hexagonal Ti3InC2 (P6_3/mmc); r2SCAN meta-GGA; bulk modulus K 161 GPa
orthorhombic potassium sulfate; r2SCAN meta-GGA; degree of elongation of the equilibrium particle shape 1.01; degree of flatness of the equilibrium particle shape 1.11; fractional area of the dominant set of symmetry-equivalent faces on the Wulff polyhedron 22 %; weighted surface energy of the Wulff shape 0.35 J m⁻²; 5 nm particle formation energy -2.004 eV/atom; equilibrium crystal shape (ECS) sphericity Ψ 0.943